When CuBeF5 [C2/c] is calculated with DFT (r2SCAN), the me* (DOS) is 15 m0, the CB effective density of states at 300 K is 1.5e+21 cm^-3, the energy of the next same-spin conduction band above the lowest conduction band is 0.01 eV, the hole effective mass mp* is 7.6 m0, the hole DOS mass mdh is 8.7 m0 and the hole effective density of states (Nv) at 300 K is 6.4e+20 cm^-3.
When Sc2Sn [Cmcm] is calculated with DFT (r2SCAN), the magnetic ordering (Curie) temperature is 18 K, the MFA critical temperature Tc is 26 K, the TCW is 26 K and the bandwidth of spin-wave excitations is 135 meV.
When LaY2Zn4Si4 [Immm] is calculated with DFT (r2SCAN), the Im ε_inter at ħω = 3 eV is 18 and the Im ε_inter at ħω = 5 eV is 9.0.
When Tl2TiCl4F2 [C2/m] is calculated with r2SCAN+rVV10, the n(Cl 3p) per atom summed over filled states is 5.4, the barycentre of the filled part of the Cl 3p band referenced to the valence band edge Ev is -1.70 eV, the n(F 2p) per atom summed over filled states is 5.5 and the barycentre of the filled part of the F 2p band referenced to the valence band edge Ev is -3.58 eV.
We ran hybrid DFT (HSE06) on Rb2CdPu3O12 [P1] and found that its theoretical minimum direct energy gap is 2.40 eV.
We ran DFT (r2SCAN) on Fe2Zn [Cmcm] and found that its formation energy per atom is 0.03 eV/atom.
When Rb2LiNpCl6 [C2/m] is calculated with r2SCAN+U, the energy above the convex hull is 37 meV per atom and the mass density is 3.58 g/cc.
We ran r2SCAN+rVV10 on AgBiSe2 [P-3m1] and found that its incompressibility is 65 GPa.
We ran r2SCAN+U on MnPO4 [P-1] and found that its me* (DOS) is 2.4 m0, its CB effective density of states at 300 K is 9.5e+19 cm^-3, its energy of the next same-spin conduction band above the lowest conduction band is 2.35 eV, its hole effective mass mp* is 4.3 m0, its hole DOS mass mdh is 4.5 m0 and its hole effective density of states (Nv) at 300 K is 2.4e+20 cm^-3.
When Ba2Sc2O5 [Ima2] is calculated with GW (G₀W₀@r2SCAN), the theoretical energy gap is 4.64 eV.
We ran DFT (r2SCAN) on Ag2V2O7 [C2/m] and found that its EFG Vzz (Ag) is 11.0 ×10²¹ V/m², its EFG asymmetry parameter η at the Ag site is 0.30, its EFG Vzz (V) is 4.11 ×10²¹ V/m², its EFG asymmetry parameter η at the V site is 0.63, its abs(CQ) for V is 5.16 MHz and its highest V NQR frequency is 1.06 MHz.
We ran DFT (r2SCAN) on Sr2Rh6P5 [I4/mmm] and found that its Im ε_inter at ħω = 0.5 eV is 52, its Im ε_inter at ħω = 0.75 eV is 22, its Im ε_inter at ħω = 1 eV is 20, its Im ε_inter at ħω = 1.25 eV is 21, its Im ε_inter at ħω = 1.5 eV is 23 and its Im ε_inter at ħω = 2 eV is 14.
We ran r2SCAN+rVV10 on Tl2TiSb2Se6 [C2/m] and found that its me* (DOS) is 9.7 m0, its CB effective density of states at 300 K is 7.6e+20 cm^-3, its gap to the next-higher conduction band is 0.00 eV, its hole effective mass mp* is 0.21 m0, its hole DOS mass mdh is 0.27 m0 and its hole effective density of states (Nv) at 300 K is 3.5e+18 cm^-3.
We ran DFT (r2SCAN) on Ca3Al2Ge2 [Immm] and found that its formation energy per atom is -0.61 eV/atom.
When Zr6Nb2O17 [C2] is calculated with DFT (r2SCAN), the energy above the convex hull is 20 meV per atom, the E_coh is 7.30 eV/atom and the mass density is 6.18 g/cc.
When Cs3La2ScSe6 [C2/m] is calculated with r2SCAN+rVV10, the EFG Vzz (La) is 5.70 ×10²¹ V/m², the EFG asymmetry parameter η at the La site is 0.06, the abs(CQ) for La is 28.4 MHz, the highest La NQR frequency is 6.08 MHz, the EFG Vzz (Sc) is 0.24 ×10²¹ V/m² and the EFG asymmetry parameter η at the Sc site is 0.53.
We ran r2SCAN+rVV10 on CH7F5N6O2S [P-1] and found that its effective mass of electrons is 14.00 m0.
We ran DFT (r2SCAN) on Cs2AgClF8 [Immm] and found that its average Bader volume of Cs is 33.3 Å^3, its average Bader volume of Ag is 14.4 Å^3, its average Bader volume of Cl is 16.1 Å^3 and its average Bader volume of F is 15.1 Å^3.
We ran DFT (r2SCAN) on BeGeAsP [I212121] and found that its abs(CQ) for Ge is 3.36 MHz, its highest Ge NQR frequency is 0.559 MHz, its EFG Vzz (As) is -21.4 ×10²¹ V/m², its EFG asymmetry parameter η at the As site is 0.62, its abs(CQ) for As is 161 MHz and its highest As NQR frequency is 85.6 MHz.
When the 155Gd Mössbauer spectrum of Gd5Y11O24 [P1] is calculated with DFT (r2SCAN), the mean isomer shift δ with respect to a source in SmPd3 is 0.48 mm/s.
We ran DFT (r2SCAN) on Sr2ZnPtO6 [I4/m] and found that its reflectance at a wavelength of 450 nm is 15 %, its reflectance at a wavelength of 550 nm is 10 %, its reflectance at a wavelength of 633 nm is 13 % and its reflectance at a wavelength of 650 nm is 15 %.
We ran r2SCAN+U on Mg3Ti4(PO4)6 [P-1] and found that its energy separation between the spin-up and spin-down valence band maxima is 2.44 eV and its opposite-spin CBM relative to the overall CBM is 0.58 eV.
When TiIBr2 [Amm2] is calculated with r2SCAN+U+rVV10, the n(Ti 3d) per atom summed over filled states is 2.5, the barycentre of the filled part of the Ti 3d band referenced to the valence band edge Ev is -2.17 eV, the n(I 5p) per atom summed over filled states is 5.3, the barycentre of the filled part of the I 5p band referenced to the valence band edge Ev is -1.95 eV, the n(Br 4p) per atom summed over filled states is 5.4 and the barycentre of the filled part of the Br 4p band referenced to the valence band edge Ev is -2.80 eV.
When Y10RhCd3 [P63/mmc] is calculated with DFT (r2SCAN), the Y 4d projected DOS at the Fermi level (states/eV per Y atom) is 0.87, the Rh 4d projected DOS at the Fermi level (states/eV per Rh atom) is 0.11 and the Cd 4d projected DOS at the Fermi level (states/eV per Cd atom) is 0.015.
We ran DFT (r2SCAN) on SrSi23 [Pm-3n] and found that its plasma frequency is 1.65 eV, its root-mean-square Fermi velocity is 2.93 ×10⁵ m/s and its electrical resistivity times electron MFP is 57.2 ×10⁻¹⁶ Ω m².
When Sr2NiRh3Sn4 [P-4m2] is calculated with DFT (r2SCAN), the electronic density of states N(EF) with SO coupling is 0.68 per eV per atom.
When MgMn3Rh3P4 [P-6m2] is calculated with DFT (r2SCAN), the plasma frequency is 2.04 eV, the root-mean-square Fermi velocity is 2.27 ×10⁵ m/s, the electrical resistivity times electron MFP is 29.4 ×10⁻¹⁶ Ω m², the ωp,min is 1.88 eV, the Drude plasma energy (maximum over directions) is 2.33 eV and the ρλ product along the best axis is 23.7 ×10⁻¹⁶ Ω m².
When TiPd9In2 [P4/mmm] is calculated with DFT (r2SCAN), the average Bader volume of Ti is 9.6 Å^3, the average Bader volume of Pd is 16.5 Å^3 and the average Bader volume of In is 14.7 Å^3.
We ran hybrid DFT (HSE06) on SrMgSn [P4/nmm] and found that its theoretical energy gap is 0.00 eV.
We ran DFT (r2SCAN) on AgSbAsO6 [C2/c] and found that its cell volume per atom is 12.0 Å³/atom.
We ran DFT (r2SCAN) on TiFeRhSi [F-43m] and found that its net magnetic moment μ is 0.00 μB/atom.
When ZnVO3 [Pnma] is calculated with r2SCAN+U, the formation energy per atom is -2.10 eV/atom.